DFT results

r2SCAN predicts that Sn₂Te₅ (space group C2/m) has a mean atomic volume of 37 Å3/atom.
r2SCAN predicts that TiNi₂ (space group Fd-3m) has a mean atomic volume of 12 Å3/atom.